Crystal  Theory  Directionally averaged hole effective mass (harmonic mean) [m_0]
rutile germanium dioxide  PBEsol  1.262